Formula	Space group	System	Theory	μ_Sb in the PAW sphere at defect charge state q = 0 [μB]
magnesium aluminum oxide spinel	No. 227	antimony at the magnesium position	r²SCAN	0.34